Simulation summary

Task: estimate the mBJ result for Pb₂SrTi₃O₉ (#38).
Answer: hole eff. mass (directional harmonic avg.) 0.854 m0

Task: estimate the PET-MAD-S 1.6+D3(BJ) (machine-learned potential) result for Sc₂InGaB₂N₆ (#5) (remark: without LO-TO splitting).
Answer: highest phonon wavenumber at q = 0 (without LO–TO splitting) 1708 cm^-1

Task: estimate the PET-OMAD-S (machine-learned potential) result for Ti₃Mo₃C₅ (#8).
Answer: Hill shear modulus 132.4 GPa, isotropic Young's modulus in the Voigt–Reuss–Hill (VRH) scheme 331.4 GPa, Hill-averaged Poisson ratio 0.251, polycrystalline P-wave velocity 7.625 km s⁻¹, transverse elastic wave velocity in the polycrystal 4.395 km s⁻¹ and Debye temperature derived from elastic moduli 656.8 K

Task: estimate the PW91 result for KScZr₂O₆ (#38) (remark: doubtful: it includes the strain energy of another functional's geometry).
Answer: ΔEf -3.2 eV atom⁻¹

Q: What does DFT (PBEsol) give for Sc₃AlN₄ (#166) (remark: doubtful: the gap is so narrow that the bands may be crossed or inverted)?
A: The calculated direct gap Eg,dir is 1.425 eV.

Task: estimate the PBE+D3 result for Na₆CdBr₈ (#225).
Answer: Hill-averaged Poisson ratio 0.258, polycrystalline P-wave velocity 3.014 km s⁻¹, transverse elastic wave velocity in the polycrystal 1.721 km s⁻¹ and Debye temperature derived from elastic moduli 188.0 K

Task: estimate the PET-OMat-S (machine-learned potential) result for Cr₂AgTe₄ (#227) (-0.5% biaxial strain in the (001) plane).
Answer: strain energy Es 0.274 meV per atom and average in-plane stress (tensile positive) -0.337 GPa

Q: What does MACE-MPA-0 (machine-learned potential) give for TiNbCo₄ (#216) (+2.4% biaxial strain in the (111) plane)?
A: The strain energy Es is 12.73 meV per atom and the average in-plane stress (tensile positive) is 6.504 GPa.